Formula  Space group  Case  Theory  Remark  Tensile surface stress averaged over directions [N/m]
monoclinic AgGeSeS₂(100)  #12  S termination above S and Ag  r2SCAN+rVV10  -  0.1
Na2Se2  P63/mmc  (10-10) surface, ending in Na (out of NaSe2) over 2 Se (out of NaSe2) and 2 Na  r2SCAN+rVV10  -  0.2
tetragonal CaLaMg(100)  #129  CaLaMg termination above CaLaMg  r2SCAN  -  0.7
hexagonal Sc₆FeAs₂(101̄0)  #189  Sc termination above As  r2SCAN  -  0.2
Y4IrTe2Se  P2/m  (100) surface, ending in half a plane of TeSe over Y  r2SCAN+rVV10  -  0.1
NaBa2ReO6  Fm-3m  (111) surface, ending in half a plane of Na over Ba  r2SCAN  -  0.5
monoclinic SrP₃(201̄)  #12  Sr termination above Sr and 6 P  r2SCAN  -  0.0
Ba5LaO6  C2/m  (001) surface, ending in half a plane of Ba over 3 O  r2SCAN  -  0.2
tetragonal W₅Ge₃(100)  #140  W termination above Ge  r2SCAN  -  2.8
rhombohedral Ti₄C₃N(011̄2)  #166  a half layer of C termination above 2 Ti  r2SCAN  -  -0.3
orthorhombic BaVO₂(SeO₃)F(100)  #61  O termination above V  r2SCAN  -  0.2
tetragonal Nb₂₁S₈(310)  #87  Nb termination above Nb and Nb  r2SCAN  -  1.4
monoclinic V₂W₂Mo₃(010)  #12  V₂W₂Mo₃ termination above V₂W₂Mo₃  r2SCAN  -  3.8
monoclinic Rb₃SmP₂S₈(102̄)  #4  S termination above 2 S  r2SCAN+rVV10  4f levels left out  0.3
orthorhombic Ti₅Si₄(100)  #62  Si termination above Ti₃Si₂  r2SCAN  -  0.7
brownmillerite-type Ca₂FeGaO₅(001)  -  2 O termination above O  r2SCAN+U  -  -0.2
Cs3(B12H12)Br  R-3m  (01-12) surface, ending in half a plane of Cs over 2 H  r2SCAN  -  0.0
hexagonal Ni₂Ge(101̄0)  #194  NiGe termination above 2 Ni  r2SCAN  -  5.1
delafossite YbAgO₂(0001)  -  a half layer of Ag termination above O  r2SCAN  -  0.4
tetragonal Bi₃O₂S₃(001)  #139  S termination above Bi  r2SCAN+rVV10  -  0.3
pyrochlore Lu₂Ru₂O₇(110)  -  a half layer of O termination above a half layer of LuRu, a half layer of O and LuRuO₃  r2SCAN  -  1.4
tetragonal CaLaBi₆(112)  #123  CaLaBi₆ termination above CaLaBi₆  r2SCAN+rVV10  -  1.1
orthorhombic Sr₃AlSb₃(001)  #64  Sr termination above 2 Sr  r2SCAN+rVV10  -  0.6
tetragonal Mg₂Ir₅SiB₂(110)  #127  a half layer of Si termination above 2 Ir  r2SCAN  -  1.8
tetragonal Ti₅Te₄(110)  #87  Te termination above Ti  r2SCAN  -  -0.1
cubic Laves phase SrAl₂(110)  -  a half layer of Al termination above SrAl  r2SCAN  -  0.4
orthorhombic BaSrZnAs₂(100)  #36  BaSrZnAs₂ termination above BaSrZnAs₂  r2SCAN+rVV10  -  -0.1
hexagonal Mn₃Fe₂Si₃(101̄1)  #193  Mn termination above FeSi  r2SCAN  -  1.7
orthorhombic TbCo₂In(001)  #51  In termination above Tb  r2SCAN  -  0.6
orthorhombic EuPdGa₃(001)  #63  a half layer of EuPdGa termination above 2 Ga  r2SCAN  -  0.3
BaSrCa2S4  Imma  (110) surface, ending in BaSrCa2S4 over BaSrCa2S4  r2SCAN+rVV10  -  1.0
monoclinic La₃Ni₄Ga₂(010)  #12  La₃Ni₄Ga₂ termination above La₃Ni₄Ga₂  r2SCAN  -  2.0